NbCa7Si2N9 (P21/m); r2SCAN; atomic volume: 14 Å³/atom
Li2Zn3Ga (R-3m); r2SCAN; mass density: 4.94 g cm⁻³; cohesive energy: 1.94 eV/atom; D(EF): 0.265 per eV per atom
Cu4Tb3Ge4 (Immm); r2SCAN; shear modulus: 74 GPa; modulus of elasticity in tension: 180 GPa
Ba3Ge2O7 (I4/mmm); r2SCAN; bulk modulus B: 121 GPa
TaSb3O7 (C2221); HSE06; calculated band-gap energy: 2.0 eV
polar orthorhombic hafnium dioxide (Pca21), Ar in an interstitial position (Ar_i); r2SCAN (remark: with the framework broken); binding energy (BE) of one additional Ar atom: -6.91 eV
Ru2LaGeN (Cmcm); r2SCAN; bulk modulus B: 172 GPa
Ti3Hf2Pb5O15 (Pmm2); r2SCAN; atomic volume: 13 Å³/atom
MgEr2Se4 spinel; r2SCAN+rVV10; ΔEf: -2.0 eV/atom
Ga2Be3Nb3 (Cmcm); r2SCAN; atomic volume: 13 Å³/atom
B4C (tetraboron carbide) (Cm), (10-1)-oriented surface; r2SCAN+rVV10 (remark: may be polar); E_surf: 3.7 J/m²
Ti2HfN (10-10) surface (P63/mmc); r2SCAN; work function: 3.9 eV